Calculated properties

## C on Hf's site near the interface of monoclinic HfO2(001) on amorphous SiO2, 0.4 Å from interface 2 on the m-HfO2 side, 7-fold O-coordinated site
TASK results
remark: one site in one model; shallow levels aren't counted; includes a wider rearrangement of the stack; its depth differs with its charge
q_stable at E_F = E_VBM of monoclinic HfO2: 2 e
stable charge state for a Fermi level at the conduction band bottom of monoclinic HfO2: -2 e